Calculated properties

## N at the fcc Rh Σ5 (210)[001] symmetric tilt GB, area per solute atom of 0.81 nm²
DFT (PBEsol) results
remark: the same calculation in r2SCAN missed its lab check
minimum segregation energy over all sites, relative to an interstitial site in bulk Rh (negative if bound): -1.23 eV